rock-salt KH
functional: HSE06+D3
net moment: 0.0 μB per atom

galenobismutite (PbBi2S4)
functional: r²SCAN
net moment: 0.0 μB per atom

CsGaCl4 in I4_1/a
functional: r²SCAN+rVV10
net moment: 0.0 μB per atom

Ba5O4(OH)2 in P-3m1
functional: HSE06+D3
net moment: 0.0 μB per atom

Ba3Au2O6 in C2/m
functional: r²SCAN
net moment: 0.0 μB per atom

RbBiS2 in C2/c
functional: r²SCAN
net moment: 0.0 μB per atom

InCl3 in P6_3/mmc
functional: rev-vdW-DF2
net moment: 0.0 μB per atom

Na2Pb2O3 in I2_13
functional: r²SCAN
net moment: 0.0 μB per atom

Rb2LiSc(BO3)2 in P-3m1
functional: HSE
net moment: 0.0 μB per atom

Sb2OSeS in C2/m
functional: r²SCAN+D4
net moment: 0.0 μB per atom

SnSb2Te4 in R-3m
functional: HSE
net moment: 0.0 μB per atom

MgAuSb in F-43m
functional: r²SCAN
net moment: 0.0 μB per atom

Li3Hg in P6_3/mmc
functional: GGA-PBE
net moment: 0.0 μB per atom

K2BaSiTe4 in I-42m
functional: r²SCAN+rVV10
net moment: 0.0 μB per atom

Hf2SnB2 in R-3m
functional: r²SCAN
net moment: 0.0 μB per atom

Mg2Ir5BeB2 in P4/mbm
functional: r²SCAN
net moment: 0.0 μB per atom